With rev-vdW-DF2, we obtain for iPrOH adsorbed on bare Al(111) (coverage 0.91 per nm², intact) a shortest adsorbate–surface O–Al distance of 2.04 Å.